optB88-vdW//rev-vdW-DF2 run on *Ru(CH₂CHCHCH₂)(CO)₃ → *Ru(CH₂CHCHCH)(CO)₃ + *H on CO*-precovered Ru(0001), 7.5 CO* nm⁻², slab cell with a surface area of 1.59 nm² (remark: the same calculation in rev-vdW-DF2 missed its lab check on clean surfaces' barriers) finished: activation barrier from the adsorbed reactant = 0.98 eV, energy of the transition state relative to the gas-phase reactant = -1.86 eV
optB88-vdW//rev-vdW-DF2 run on reaction Ir(CH2CHCHCH2)(Cp)* → Ir(CH2CHCCH2)(Cp)* + H* on Ir(211) precovered with 7.7 CO per nm², slab cell with a surface area of 1.82 nm² (remark: the same calculation in rev-vdW-DF2 missed its lab check on clean surfaces' barriers) finished: activation barrier from the adsorbed reactant = 0.99 eV, energy of the transition state relative to the gas-phase reactant = -1.96 eV
r2SCAN+rVV10//rev-vdW-DF2 run on dissociation of adsorbed Rh(CH₂CHCH₂) into adsorbed Rh(CH₂CHCH) and H on Rh(100) (remark: the same calculation in rev-vdW-DF2 missed its lab check) finished: activation barrier from the adsorbed reactant = 0.33 eV
r2SCAN+rVV10//rev-vdW-DF2 run on MoO₂I₂* dissociation to MoOI₂* + O* on Al/Mo(110) with 14.3 Al atoms/nm², slab cell with a surface area of 1.12 nm² (remark: the same calculation in rev-vdW-DF2 missed its lab check on clean surfaces' barriers; it may split as it lands) finished: activation barrier from the adsorbed reactant = 0.74 eV